According to PBE0, a S–Zr defect pair (S<sub>O</sub>–Zr<sub>Si</sub>) in alpha-quartz silica (No. 154) has a donor level (0/+) above E<sub>v</sub> of 2.62 eV and an acceptor level (-/0) above E<sub>v</sub> of 7.45 eV.